Formula  Space group  Case  Theory  Computed E$_g$ [eV]  experiment
K$_2$MgGeS$_4$  #121  (100) facet, film thickness 7.6 Å  HSE06 hybrid DFT  4.16  -
CdAs$_2$  #98  -  r2SCAN+D4  0.62  band gap = 1.0 eV (tetragonal)
CaAuZn$_2$  #63  (010) facet, film thickness 9.9 Å  DFT-LDA  0.00  -
Ba$_4$Te$_3$SeS$_4$  #8  -  r2SCAN+D3(BJ)  0.61  -
MgRhNiIn  #216  (110) facet, film thickness 4.4 Å  vdW-DF3-opt1  0.00  -
Mg$_2$HfO$_4$  #12  (100) facet, film thickness 15.8 Å  DFT-LDA  3.86  -
PdNi4Cu4  I4/mmm  (001) surface, 5.3 Å film  r2SCAN+rVV10  0.00  -
TaW2S4Se2  Cm  sheet, 2 layers  DFT-LDA  0.00  -
Si$_2$CGe  #12  -  MVS  0.00  -
Ag2AuVSe4  P-42m  -  HSE06 hybrid DFT  1.35  -
Cs$_4$Na$_2$Li$_2$TeSe$_3$  #42  -  B3LYP  3.66  -
GeSi2  I41/amd  (110) surface, 12.4 Å film, hydrogen-capped  DFT-LDA  1.08  -